We ran rev-vdW-DF2 on solid Bi2(Et)4 (molecular crystal, space group P21/c, 2 formula units per primitive cell) and found that its crystal density is 2.951 g/cc, its unique-axis lattice constant is 7.164 Å and its wavenumber of the lowest-lying optical phonon at the Brillouin zone center is 20 1/cm.
When the reaction CCHCHCC* → CHCHCC* + C* on Al/Co-terminated CoAl(110) is calculated with rev-vdW-DF2 (remark: not checked against measurements), the ΔE$_{rxn}$ (species adsorbed separately) is 0.51 eV.
We ran optB86b-vdW on r²SCAN geometries on Os migration by the vacancy mechanism in TaN (P-6m2) (on N's site, paired with a vacancy of N) (remark: not checked against measurements; activation energies built on it missed their lab check) and found that its barrier to migration parallel to the (001) plane is 3.77 eV, its upper limit on the migration energy for diffusion in all three dimensions is 4.64 eV and its highest saddle-point energy for solute jumps, relative to the most stable solute–vacancy pair is 1.87 eV.
When one aluminum atom adsorbed on a 1T-phase PtSe$_{2}$ monolayer is calculated with r²SCAN+rVV10 (remark: may depend on the cell and k-mesh), the minimum adatom–Se distance in the ground-state adsorption geometry is 2.66 Å, the height above the topmost atom of the clean surface at the most stable adsorption site is 1.64 Å, the atoms-in-molecules (AIM) charge at the lowest-energy site is 0.99 e and the adatom local spin magnetic moment, magnitude, by Hirshfeld analysis at the energetically most favorable site is 0.00 μ_B.
When a Zn atom (bonded to 4 O; 3.60 Å from the defect) at an O vacancy (charge +2; the missing O was bonded to 2 In and 2 Zn; nearest metals Zn at 2.2 Å, In at 2.5 Å, Zn at 2.6 Å, In at 2.6 Å and Zn at 3.3 Å) in amorphous In-Zn-O with In:Zn = 1:2 is calculated with r2SCAN (remark: not checked against measurements; a learned potential made the glass; without the cell's charged background, about 0.2 eV higher per unit of positive charge; with the core hole its sign may differ), the Zn 1s binding energy shift without final-state effects, relative to the Zn average in the defect-free film is 0.24 eV and the ΔE$_{B}$(Zn 1s, initial state) with respect to the same site in the defect-free cell is 0.08 eV.
When an O atom (bonded to 3 Ga at 1.81 to 2.25 Å) in a-Ga$_{2}$O$_{3}$ (sample 8, generated by quenching, no defect introduced) is calculated with r2SCAN (remark: such values missed their lab check; a learned potential made the glass), the electric quadrupole coupling constant C_Q of the O-17 nucleus is 5.59 MHz and the EFG asymmetry parameter η is 0.40.
We ran PBEsol on the band of the bend of CH bonded to two C (mixed with the motion of the slab's own bonds; the 8th highest in wavenumber of 8 such; one mode per cell) at the reacting site after the step O-H* + SiPh(OMe)3 → O-SiPh(OMe)2* + MeOH on (101) surface of α-cristobalite SiO$_{2}$ with 4.9 Q³ silanols/nm² (1.6 nm² surface cell) (remark: not checked against measurements; another conformer than in r2SCAN+rVV10; the product may have lower forms; less sure, as it couples to atoms that were held; rough, from few k-points) and found that its sum of the two in-plane components of the infrared intensity per cell is 140 km/mol.
We ran HSE06 on the tin-vacancy pair (Sn$_{\mathrm{Ga}}$–Va$_{\mathrm{As}}$) in zinc blende gallium arsenide (F-43m) (charge +1, spin 1/2, about Cs symmetry, nucleus: Sn with 3 As at 2.71 to 2.73 Å, part of the defect, 3.32 Å from the atom with the most spin) (remark: this charge is never the stable one; the isotropic part lacks core polarization) and found that its isotropic ¹¹⁹Sn hyperfine coupling constant A$_{iso}$ is -2593 MHz and its ¹¹⁹Sn dipolar hyperfine coupling T (A∥ = a$_{iso}$ + 2T) is -48.5 MHz.
When near-interfacial V_O defect containing 2 added H atoms, m-HfO$_{2}$(001) on a-SiO$_{2}$ (5.9 Å from interface 1 in m-HfO$_{2}$) is calculated with r2SCAN (remark: one site in one model; the passivant doesn't stay bonded at the defect; not checked against measurements), the binding energy (positive if bound) relative to 2 separate atoms of interstitial H 4.7 Å into the monoclinic HfO2 (Fermi level at the VBM of monoclinic HfO2) is -0.30 eV.
When platinum diffusion in bulk face-centered cubic iridium is calculated with r2SCAN (remark: this method missed its lab check), the energy barrier for migration of the pair formed by Pt on an Ir site and an Ir vacancy is 2.66 eV.
When a bilayer of GaSe-type GaInTe2 (Te-In-Ga-Te from the bottom) on GaSe-type GaInTe2 (Te-Ga-In-Te from the bottom) sliding from AbbA BaaB to AbbA CbbC stacking (stacking listed bottom to top, anions in uppercase) is calculated with r²SCAN+rVV10 (remark: not checked against measurements; the shear stress is rough), the peak interlayer shear stress (out of AbbA BaaB stacking) is 258 MPa.
We ran PBEsol on interfacial F in the Ru(0001)/N-TiN(111) coincidence interface (N-terminated TiN) (A = 1.01 nm² per solute, coincidence lattice of 16:13 surface meshes, azimuthal rotation 13.9°, TiN strained by 0.3% and 0.3%) (remark: the same calculation in r2SCAN missed its lab check; an idealized interface, with no sites tried inside the TiN) and found that its effect of solute on work of separation, per solute atom, Rice-Wang (positive = cohesion-enhancing, negative = embrittling), TiN-side fracture surface carrying the solute is -3.30 eV.
When the gas-phase abstraction Pt(CH3)2(cod) + Br → Pt(cyclo[CH2CH2CHCHCH2CHCHCH])(CH3)2 + HBr (cod: 1,5-cyclooctadiene) is calculated with ωB97M-V//ωB97X-D3(BJ) (remark: this method missed its lab check on transition metals' reaction enthalpies), the molar reaction enthalpy Δ$_{r}$H at T = 298 K is 15.6 kJ/mol, the Δ$_{r}$G(100 °C, 1 bar) is 0.9 kJ/mol, the Δ$_{r}$G(200 °C, 1 bar) is -3.3 kJ/mol, the Δ$_{r}$G(300 °C, 1 bar) is -7.5 kJ/mol and the Δ$_{r}$G(400 °C, 1 bar) is -11.8 kJ/mol.
When anatase TiO$_{2}$ co-doped with 1 Bi substituting for Ti and 1 interstitial H per 16 formula units (lowest-energy config. found, stress = 0, SG Pm, ideal anatase axes a ≤ b) is calculated with LDA (remark: not checked against measurements), the unit cell parameter a is 3.736 Å, the unit-cell dimension b is 3.764 Å, the lattice parameter c is 9.831 Å, the unit-cell volume per formula unit (V/Z) is 34.57 Å3 and the maximum angular distortion of the unit cell from 90° is 0.3 deg.
We ran HSE06-D3(BJ) on r²SCAN+rVV10 geometries on one H2 molecule on free-standing monolayer 1H-MoTe2 with one Te vacancy in the upper face (remark: r2SCAN+rVV10 missed its lab check on the few such cases measured; one such state, which may not be the lowest) and found that its dissociative chemisorption energy relative to the free gas molecule is -1.08 eV.
When a free-standing 1.75 nm thick (100) film of CoSi (P213) (32 atomic layers, both faces Co/Si-terminated and cut 0.87 Å above the next Co/Si layer, with 5.2 N atoms/nm² adsorbed in an ordered layer on the top face, 300 K, current along the more conductive in-plane <100> axis, by projection on atomic spheres) is calculated with r2SCAN (remark: magnetic here, unlike the bulk, perhaps spuriously; functionals differ widely on its moments), the ballistic conductance projected onto layer 24 from the top (Co), normalised to the total is 6.7 %, the ballistic conductance projected onto layer 25 from the top (Co), normalised to the total is 7.2 %, the ballistic conductance projected onto layer 26 from the top (Si), normalised to the total is 0.6 %, the ballistic conductance projected onto layer 27 from the top (Si), normalised to the total is 0.5 %, the ballistic conductance projected onto layer 28 from the top (Co), normalised to the total is 6.9 % and the ballistic conductance projected onto layer 29 from the top (Co), normalised to the total is 12.8 %.
We ran r²SCAN with a full core hole on an O atom (neighbours Zn at 2.03 Å (which has 5 O), Zn at 2.06 Å (5 O), In at 2.08 Å (5 O), In at 2.32 Å (5 O)) in amorphous In-Ga-Zn oxide (In:Ga:Zn = 5:1:3) (defect-free, quenched sample 6, 1 eV broadening, energy scale calibrated to ZnO's measured peak) (remark: such values missed their lab check; a learned potential made the glass) and found that its energy of the 5th of 5 peaks in the oxygen K-edge X-ray absorption spectrum is 544.6 eV.
When the reaction In-O + H2 → In-H + H-O of one molecule with one In-O bond in In$_{2}$O$_{3}$ (amorphous) (one representative bond of length 2.24 Å between the attacked In (bound to 6 O) and the departing O (bound to 4 In, at 97°, 99° and 111° to the bond)) is calculated with r²SCAN+rVV10 (remark: barely checked against measurements; a learned potential made the glass; probably about 0.2 eV too low, to judge by coupled cluster on molecules; the search is unsure in glasses with a metal; reducing the cations instead may be far more favourable), the barrier height ΔE‡ relative to the infinitely separated molecule and glass is 1.77 eV and the reaction barrier measured from the molecule's most stable state beside the bond is 0.38 eV.
When a Zn atom (neighbours O at 1.85, 1.86, 2.13 and 2.15 Å; nearest metal Zn at 2.77 Å; 2.11 Å from the defect) at an O vacancy (charge +2; the missing O was bonded to 1 In and 2 Zn; nearest metals Zn at 2.0 Å, Zn at 2.1 Å, In at 2.2 Å, Zn at 3.4 Å and Zn at 3.6 Å) in amorphous In-Zn-O with In:Zn = 1:1 is calculated with r2SCAN (remark: such values missed their lab check; a learned potential made the glass), the ⁶⁷Zn quadrupolar coupling constant C_Q is -39.0 MHz and the EFG asymmetry parameter η is 0.22.
When a Ga atom (neighbours O at 1.84, 1.84 and 1.86 Å; H at 1.58 Å; nearest metal Zn at 2.84 Å; 1.58 Å from the defect) at an O vacancy holding two H (charge 0; as two H on metals; the missing O was bonded to 1 Ga and 3 Zn; nearest metals Zn at 1.6 Å, Ga at 2.0 Å, Zn at 2.2 Å, Zn at 2.3 Å and Ga at 3.3 Å) in amorphous Ga-Zn oxide (Ga:Zn = 1:5) is calculated with r2SCAN (remark: not checked against measurements; a learned potential made the glass; with the core hole its sign may differ), the Ga 1s binding energy shift without final-state effects, relative to the Ga average in the defect-free film is 0.31 eV and the ΔE$_{B}$(Ga 1s, initial state) with respect to the same site in the defect-free cell is 0.08 eV.
We ran r²SCAN with a full core hole on an O atom (of a hydroxyl; neighbours In at 2.15 Å (which has 6 O), In at 2.19 Å (5 O), Zn at 2.42 Å (5 O); H at 0.985 Å; 0.98 Å from the defect) at interstitial H (charge +1; as a hydroxyl; nearest metals In at 2.4 Å, In at 2.6 Å, Ga at 2.6 Å, Ga at 2.6 Å and Zn at 2.7 Å) in amorphous In-Ga-Zn-O (In:Ga:Zn = 3:2:1) (remark: such values missed their lab check; a learned potential made the glass) and found that its O K-edge NEXAFS onset shift referenced to the same atom without the defect is 1.48 eV and its O K-edge XANES centroid shift (same atom, with defect minus without) is 0.55 eV.
We ran DD-RSH-CAM on a titanium substitutional on gallium (Ti$_{\mathrm{Ga}}$) in cubic ordered Ga$_{0.75}$Al$_{0.25}$P (P-43m) (atomically ordered alloy) (remark: this method missed its lab check) and found that its most positive thermodynamically stable charge state is 1 e and its lowest stable charge state is -1 e.
We ran r2SCAN on an O atom (bonded to 4 In at 2.14 to 2.25 Å) in amorphous In-Ga-O with In:Ga = 3:1 (sample 6, generated by quenching, no defect introduced) (remark: such values missed their lab check; a learned potential made the glass) and found that its electric quadrupole coupling constant C_Q of the O-17 nucleus is -1.96 MHz and its EFG asymmetry parameter η is 0.86.
We ran r2SCAN on the nitrogen-silicon pair (N$_{\mathrm{O}}$–Si$_{\mathrm{Zn}}$) in wurtzite zinc oxide (charge +1, Cs symmetry, local vibrational mode: the 6th highest of 10) (remark: its lab check passed, but had no case like this; may lie within the host's longitudinal optical band) and found that its harmonic vibrational wavenumber is 591 1/cm and its harmonic LVM frequency ω with ³⁰Si instead of ²⁸Si as the defect Si atom is 591 1/cm.
When the carbon-magnesium pair (C$_{\mathrm{Al}}$–Mg$_{\mathrm{Al}}$) in corundum (alumina) (charge -1, spin 1/2, about C1 symmetry, nucleus: O with 1 C at 1.41 Å and 3 Al at 1.95 to 2.13 Å, 1.41 Å from the atom with the most spin) is calculated with HSE06, the integrated p spin density inside the atomic PAW sphere is 0.028 electrons.
We ran ωB97X-D3(BJ) on the vapor-phase conversion of Ga(CH$_{3}$)$_{3}$ to Ga(N(CH$_{3}$)$_{2}$)(CH$_{3}$)$_{2}$ by protonolysis with HN(CH$_{3}$)$_{2}$ (byproduct CH$_{4}$) and found that its ΔS of reaction at 1 bar and 298 K is -36.9 J/(mol K) and its ZPE correction to ΔH$_{rxn}$ is -1.7 kJ/mol.
When the gas-phase dissociative ionization e⁻ + MgCp2(NH3) → MgCp(NH3) + Cp⁺ + 2 e⁻ is calculated with r²SCAN-D4//ωB97X-D3(BJ) (remark: not checked against measurements), the thermochemical reaction threshold ΔE(0 K) is 11.43 eV.
We ran LC-ωPBE-D3(BJ)/SMD//B3LYP-D4 on the breaking of the Sc-O bond in a cluster model of Sc$_{2}$O$_{3}$, ScCl$_{2}$(H$_{2}$O)-OSc(OH)$_{2}$(H$_{2}$O), on reaction with F⁻ in the aqueous phase (explicit solvation by 3 further H2O, 1 mol dm⁻³ etchant, mechanism in which the metal first coordinates the new ligand) (remark: this method missed its lab check; the change with temperature is unreliable; another path, with a much lower barrier, may be taken instead; the metal has fewer neighbors than in many solids, so may react far more easily than its film; the metal may hold too few waters; ωB97M-V's barriers on metals are below measured ones; forms with a further bridge, which can be much lower, were left out) and found that its log10 of the Eyring rate constant per bond (s⁻¹) at 80 °C and 1 M etchant is 5.6.
When an intermediate of the gas-phase ligand exchange Pt(MeCp)(CH3)3 + Al(C2H5)3 → Pt(C2H5)(MeCp)(CH3)2 + Al(C2H5)2(CH3) (spin singlet, original and newly formed bonds coexisting) is calculated with ωB97X-D3(BJ), the Pt-C bond length (bond that breaks during the reaction) is 2.27 Å, the MBO(Pt–C) for the bond broken during the reaction is 0.48, the Al-C bond length (bond that breaks during the reaction) is 2.19 Å, the MBO(Al–C) for the bond broken during the reaction is 0.48, the r(Pt–C) for the bond made in the reaction is 2.22 Å and the Pt-C MBO (bond formed on reaction) is 0.49.
We ran r2SCAN on an In atom (bonded to 5 O; 3.48 Å from the defect) at an O vacancy holding two H (charge 0; as two H on metals; the missing O was bonded to 2 In and 1 Zn; nearest metals Zn at 1.9 Å, In at 2.2 Å, In at 2.4 Å, Zn at 3.2 Å and In at 3.4 Å) in amorphous In-Zn-O with In:Zn = 5:1 (remark: not checked against measurements; a learned potential made the glass; the structure isn't a minimum in HSE06; with the core hole its sign may differ) and found that its In 1s binding energy shift without final-state effects, relative to the In average in the defect-free film is 0.23 eV and its ΔE$_{B}$(In 1s, initial state) with respect to the same site in the defect-free cell is -0.18 eV.
We ran RPBE ΔSCF on r²SCAN+rVV10 geometries on an O atom (in CO; bonded to C) of reacted CO2 (split into O (on Al) and CO (on Al)) on bare Al(111) (coverage 0.91 per nm²) (remark: not checked against measurements; other products may be lower) and found that its ΔBE(O 1s) vs. O bonded to C in CO$_{2}$(g) (adsorbate-free surface work function Φ added) is -4.73 eV.
When the lithium-fluorine pair (Li$_{\mathrm{Zn}}$–F$_{\mathrm{i}}$) in monoclinic IGZO (P2/m) (Ga and Zn ordered in rows, charge -1, spin 1/2, about C1 symmetry, nucleus: Ga with 1 F at 1.87 Å and 5 O at 1.90 to 2.14 Å, 2.14 Å from the atom with the most spin) is calculated with DD-PBE0 on HSE06 geometries, the C$_{Q}$(⁶⁹Ga) is -25.7 MHz and the site spin magnetisation (Voronoi-cell integration) is -0.003 electrons.